DFT results

* Co substituting for Si at the (011) twin boundary in MnP-type NiSi, 1.51 solute atoms per nm²: LDA + Landauer transport (remark: the same calculation in r2SCAN missed its lab check on pure metals' clean boundaries; the solute hardly binds there; the solute's site lies off the boundary plane; what a magnetic solute adds depends strongly on the functional; may not be converged) spin-resolved specific resistance (spin up) 4.68 fΩ m², spin-down channel area-specific resistance 4.45 fΩ m²